Calculated properties

Task: estimate the DFT (r2SCAN) result for polar orthorhombic (Pca21) ZrO2 with Zn on 3.12% of the cation sites and W on 3.12% of the cation sites (stress-free, one quasi-random Zr30ZnWO64 cell, uniform polarization reversal with the polar and spacer layers swapping roles) (remark: the same calculation in r2SCAN+rVV10 missed its lab check; another path to the same state is lower; real films switch at far lower fields).
Answer: Ec (intrinsic, max. path slope, forward) 9.1 MV/cm and intrinsic switching field from the maximum slope of the energy path, backward 8.7 MV/cm

Q: What does ωB97X-D3(BJ) give for gaseous YCl3(thf) (name: trichloro(tetrahydrofuran)yttrium)?
A: The Y(center)–Cl(ligand) distance is 2.465 angstrom, the yttrium–oxygen distance is 2.261 angstrom, the smallest Cl–Y–Cl bond angle is 116 deg, the maximum bond angle θ(Cl-Y-Cl) is 120 deg, the smallest Cl–Y–O bond angle is 97 deg and the maximum Cl-Y-O angle is 98 deg.